Calculated properties

Within r²SCAN on rescaled RPBE geometries, one carbon atom captured by a single vacancy in Fe (#229) (ferromagnetic, equilibrium vacancy concentration, CH4 and H2 at 1 bar each, assuming no compound formation) (remark: not checked against measurements; this functional tends to overestimate metals' moments) is found to have a log₁₀ ceq (dissolved C atoms per host atom, T = 100 °C) of -37.4, a log₁₀ ceq (dissolved C atoms per host atom, T = 400 °C) of -18.0 and a log₁₀ ceq (dissolved C atoms per host atom, T = 800 °C) of -8.7.

Within PBEsol on rescaled r²SCAN geometries, C trapped at a vacancy in V (Im-3m) (vacancies in equilibrium, under 1 bar each of CH4 and H2, if no compound forms) (remark: not checked against measurements; run without spin, though r2SCAN would give the crystal moments) is found to have a log₁₀ ceq (dissolved C atoms per host atom, T = 100 °C) of -21.3, a log₁₀ ceq (dissolved C atoms per host atom, T = 400 °C) of -8.9 and a log₁₀ ceq (dissolved C atoms per host atom, T = 800 °C) of -2.9.

Interstitial carbon (C_{i}) in Nb (#229) (p(CH4) = p(H2) = 1 bar, assuming no compound formation) was studied in r²SCAN+rVV10 on rescaled r²SCAN geometries (remark: the same calculation in r2SCAN missed its lab check on heats of solution; beyond the dilute limit, so only a formal value), where its log₁₀ ceq (dissolved C atoms per host atom, T = 100 °C) equals 8.9, its log₁₀ ceq (dissolved C atoms per host atom, T = 400 °C) equals 7.5 and its log₁₀ ceq (dissolved C atoms per host atom, T = 800 °C) equals 7.1.

Within r²SCAN+rVV10 on rescaled r²SCAN geometries, interstitial carbon (C_{i}) in intermetallic RhAl (#221) (p(CH4) = p(H2) = 1 bar, assuming no compound formation) (remark: not checked against measurements) is found to have a log₁₀ ceq (dissolved C atoms per host atom, T = 100 °C) of -67.3, a log₁₀ ceq (dissolved C atoms per host atom, T = 400 °C) of -34.9 and a log₁₀ ceq (dissolved C atoms per host atom, T = 800 °C) of -19.7.

Interstitial carbon (C_{i}) in intermetallic RuAl (#221) (p(CH4) = p(H2) = 1 bar, assuming no compound formation) was studied in RPBE on rescaled r²SCAN geometries (remark: not checked against measurements), where its log₁₀ ceq (dissolved C atoms per host atom, T = 100 °C) equals -25.1, its log₁₀ ceq (dissolved C atoms per host atom, T = 400 °C) equals -11.6 and its log₁₀ ceq (dissolved C atoms per host atom, T = 800 °C) equals -5.1.

Interstitial carbon (C_{i}) in intermetallic Ni2Al3 (#164) (p(CH4) = p(H2) = 1 bar, assuming no compound formation) was studied in r2SCAN meta-GGA (remark: not checked against measurements), where its log₁₀ ceq (dissolved C atoms per host atom, T = 100 °C) equals -46.6, its log₁₀ ceq (dissolved C atoms per host atom, T = 400 °C) equals -23.5 and its log₁₀ ceq (dissolved C atoms per host atom, T = 800 °C) equals -12.5.

Within PBEsol on rescaled r²SCAN geometries, interstitial carbon (C_{i}) in intermetallic PtAl2 (#225) (p(CH4) = p(H2) = 1 bar, assuming no compound formation) (remark: not checked against measurements; a lower, broken-up form of the interstitial isn't counted) is found to have a log₁₀ ceq (dissolved C atoms per host atom, T = 100 °C) of -45.6, a log₁₀ ceq (dissolved C atoms per host atom, T = 400 °C) of -22.8 and a log₁₀ ceq (dissolved C atoms per host atom, T = 800 °C) of -12.0.

Interstitial carbon (C_{i}) in intermetallic Ni3Al (#221) (p(CH4) = p(H2) = 1 bar, assuming no compound formation) was studied in RPBE on rescaled r²SCAN geometries (remark: not checked against measurements; run without spin, though r2SCAN would give the crystal moments; beyond the dilute limit, so only a formal value), where its log₁₀ ceq (dissolved C atoms per host atom, T = 400 °C) equals -0.8 and its log₁₀ ceq (dissolved C atoms per host atom, T = 800 °C) equals 1.4.